Computed values

Within r2SCAN meta-GGA, Cs8Mg4MoO4(SeO4)7·24H2O [P1] is found to have a magnetization M of 0.00 μB/atom.

Ge15TaTe8Se8 [P1] was studied in r2SCAN meta-GGA, where its magnetization M equals 0.00 μB/atom.